First-principles data

When PbHg2UO6 (space group R-3) is calculated with r2SCAN shifted to the HSE06 gap, the static refractive index n(0) is 2.35, the ε_inf is 5.51, the refractive index at 589 nm is 2.47, the birefringence in the long-wavelength limit is 0.106, the optical anisotropy Δn (589 nm) is 0.111 and the Vd is 13. We ran r2SCAN shifted to the HSE06 gap on K4LaNp3O12 (space group Im-3m) and found that its static refractive index n(0) is 2.00, its ε_inf is 4.00, its refractive index at 589 nm is 2.08, its Vd is 13, its photon energy hν at the 1 per micron onset of direct absorption is 2.84 eV and its calculated absorption threshold measured from the band-gap energy is 0.12 eV. We ran r2SCAN+rVV10 shifted to the HSE06 gap on BeHCl (space group Cmc2_1) and found that its static refractive index n(0) is 1.71, its ε_inf is 2.94, its refractive index at 589 nm is 1.74, its birefringence in the long-wavelength limit is 0.071, its optical anisotropy Δn (589 nm) is 0.073 and its Vd is 50. When Cs5As2Cl2 (space group Cmce) is calculated with r2SCAN+rVV10 shifted to the HSE06 gap, the static refractive index n(0) is 2.18, the ε_inf is 4.77, the refractive index at 589 nm is 2.15, the birefringence in the long-wavelength limit is 0.296, the optical anisotropy Δn (589 nm) is 0.055 and the photon energy hν at the 1 per micron onset of direct absorption is 1.26 eV. We ran r2SCAN+rVV10 shifted to the HSE06 gap on KCmTe2 (space group R-3m) and found that its static refractive index n(0) is 2.56, its ε_inf is 6.54, its refractive index at 589 nm is 2.97, its birefringence in the long-wavelength limit is 0.222, its optical anisotropy Δn (589 nm) is 0.558 and its photon energy hν at the 1 per micron onset of direct absorption is 2.11 eV. When TiK2I2Cl4 (space group I4/mmm) is calculated with r2SCAN+rVV10 shifted to the HSE06 gap, the static refractive index n(0) is 2.05, the ε_inf is 4.20, the refractive index at 589 nm is 2.28, the birefringence in the long-wavelength limit is 0.124, the optical anisotropy Δn (589 nm) is 0.193 and the photon energy hν at the 1 per micron onset of direct absorption is 2.49 eV. When UTm6O12 (space group R-3) is calculated with r2SCAN shifted to the HSE06 gap, the static refractive index n(0) is 1.96, the ε_inf is 3.83, the refractive index at 589 nm is 1.99, the birefringence in the long-wavelength limit is 0.048, the optical anisotropy Δn (589 nm) is 0.051 and the Vd is 38. We ran r2SCAN+rVV10 shifted to the HSE06 gap on C10H11ClO2 (space group P-1) and found that its static refractive index n(0) is 1.77, its ε_inf is 3.14, its refractive index at 589 nm is 1.83, its birefringence in the long-wavelength limit is 0.378, its optical anisotropy Δn (589 nm) is 0.459 and its Vd is 19. When FeSr2O3Br (space group P4/nmm) is calculated with r2SCAN+U+rVV10 shifted to the HSE06 gap, the static refractive index n(0) is 1.97, the ε_inf is 3.87, the refractive index at 589 nm is 2.02, the birefringence in the long-wavelength limit is 0.027, the optical anisotropy Δn (589 nm) is 0.038 and the Vd is 24. When HgTeI (space group C2/m) is calculated with r2SCAN+rVV10 shifted to the HSE06 gap, the static refractive index n(0) is 2.90, the ε_inf is 8.39, the refractive index at 589 nm is 3.41, the birefringence in the long-wavelength limit is 0.537, the optical anisotropy Δn (589 nm) is 0.812 and the photon energy hν at the 1 per micron onset of direct absorption is 1.65 eV. When CrNaP2O7 (space group P2_1/c) is calculated with r2SCAN+U shifted to the HSE06 gap, the static refractive index n(0) is 1.67, the ε_inf is 2.80, the refractive index at 589 nm is 1.69, the birefringence in the long-wavelength limit is 0.037, the optical anisotropy Δn (589 nm) is 0.040 and the Vd is 55. We ran r2SCAN+U shifted to the HSE06 gap on Ba2HoUO6 (space group I4/m) and found that its static refractive index n(0) is 1.98, its ε_inf is 3.93, its refractive index at 589 nm is 2.02, its birefringence in the long-wavelength limit is 0.022, its optical anisotropy Δn (589 nm) is 0.024 and its Vd is 38. When CaLiCs2Br5 (space group Cmc2_1) is calculated with r2SCAN+rVV10 shifted to the HSE06 gap, the static refractive index n(0) is 1.70, the ε_inf is 2.88, the refractive index at 589 nm is 1.72, the birefringence in the long-wavelength limit is 0.013, the optical anisotropy Δn (589 nm) is 0.015 and the Vd is 38. We ran r2SCAN shifted to the HSE06 gap on AgNa3Cl4 (space group I4/mmm) and found that its static refractive index n(0) is 1.69, its ε_inf is 2.86, its refractive index at 589 nm is 1.72, its birefringence in the long-wavelength limit is 0.018, its optical anisotropy Δn (589 nm) is 0.022 and its Vd is 40. We ran r2SCAN shifted to the HSE06 gap on TaYGd2O7 (space group Cmcm) and found that its static refractive index n(0) is 2.03, its ε_inf is 4.11, its refractive index at 589 nm is 2.06, its birefringence in the long-wavelength limit is 0.049, its optical anisotropy Δn (589 nm) is 0.055 and its Vd is 39. We ran r2SCAN shifted to the HSE06 gap on ZnRbCsF5 (space group Pmmm) and found that its static refractive index n(0) is 1.58, its ε_inf is 2.50, its refractive index at 589 nm is 1.71, its birefringence in the long-wavelength limit is 0.249, its optical anisotropy Δn (589 nm) is 0.446 and its photon energy hν at the 1 per micron onset of direct absorption is 2.43 eV. When NbRbF6 (space group R-3) is calculated with r2SCAN shifted to the HSE06 gap, the static refractive index n(0) is 1.53, the ε_inf is 2.33, the refractive index at 589 nm is 1.54, the birefringence in the long-wavelength limit is 0.015, the optical anisotropy Δn (589 nm) is 0.016 and the Vd is 58. We ran r2SCAN shifted to the HSE06 gap on RbS2IO8 (space group C2/m) and found that its static refractive index n(0) is 1.71, its ε_inf is 2.93, its refractive index at 589 nm is 1.75, its birefringence in the long-wavelength limit is 0.311, its optical anisotropy Δn (589 nm) is 0.354 and its Vd is 23. We ran r2SCAN+rVV10 shifted to the HSE06 gap on ZrCl2 (space group P-1) and found that its static refractive index n(0) is 2.89, its ε_inf is 8.36, its refractive index at 589 nm is 2.83, its birefringence in the long-wavelength limit is 0.553, its optical anisotropy Δn (589 nm) is 0.956 and its photon energy hν at the 1 per micron onset of direct absorption is 1.02 eV. We ran r2SCAN shifted to the HSE06 gap on VAgF6 (space group C2/m) and found that its static refractive index n(0) is 1.99, its ε_inf is 3.95, its refractive index at 589 nm is 2.53, its birefringence in the long-wavelength limit is 0.130, its optical anisotropy Δn (589 nm) is 0.325 and its photon energy hν at the 1 per micron onset of direct absorption is 2.19 eV. We ran r2SCAN shifted to the HSE06 gap on Rh4FeCoS8 (space group F-43m) and found that its static refractive index n(0) is 3.80, its ε_inf is 14.4, its refractive index at 589 nm is 4.72, its photon energy hν at the 1 per micron onset of direct absorption is 1.57 eV, its calculated absorption threshold measured from the band-gap energy is 0.14 eV and its photon energy hν at the 10 per micron onset of direct absorption is 1.67 eV. When Nb4Co5Bi5 (space group I-4) is calculated with r2SCAN shifted to the HSE06 gap, the static refractive index n(0) is 4.48, the ε_inf is 20.1, the refractive index at 589 nm is 6.54, the birefringence in the long-wavelength limit is 0.028, the optical anisotropy Δn (589 nm) is 0.154 and the photon energy hν at the 1 per micron onset of direct absorption is 1.72 eV. We ran r2SCAN+rVV10 shifted to the HSE06 gap on CuV2F12 (space group P-1) and found that its static refractive index n(0) is 1.75, its ε_inf is 3.05, its refractive index at 589 nm is 1.79, its birefringence in the long-wavelength limit is 0.069, its optical anisotropy Δn (589 nm) is 0.075 and its Vd is 24. We ran r2SCAN shifted to the HSE06 gap on ε-V4Ag2O11 and found that its static refractive index n(0) is 2.49, its ε_inf is 6.21, its refractive index at 589 nm is 2.83, its birefringence in the long-wavelength limit is 0.104, its optical anisotropy Δn (589 nm) is 0.294 and its photon energy hν at the 1 per micron onset of direct absorption is 2.11 eV.